Computed values

## Co₃B (Pnma)
DFT-r2SCAN results
heat of formation: -0.11 eV/atom

## TaW (Cmmm)
r2SCAN+rVV10 results
heat of formation: -0.06 eV/atom

## CaGaSn (P6₃/mmc)
DFT-r2SCAN results
heat of formation: -0.59 eV/atom

## YO (R-3m)
DFT-r2SCAN results
heat of formation: -3.14 eV/atom

## LiSmTe₂ (R-3m)
r2SCAN+rVV10 results
heat of formation: -1.53 eV/atom

## orthorhombic NiGe
r2SCAN+rVV10 results
heat of formation: -0.28 eV/atom

## SnSi₂O₆ (C2/c)
DFT-r2SCAN results
heat of formation: -2.58 eV/atom

## NdCu₂Ge₂ (I4/mmm)
DFT-r2SCAN results
heat of formation: -0.59 eV/atom